According to SevenNet-l3i5 (machine-learned potential), Fe2Ni5 (C2/m, No. 12) has a bulk modulus of 155 GPa.
According to HSE06@PBE, BiAlO3 (R32, No. 155) has a calculated band gap of 2.1 eV.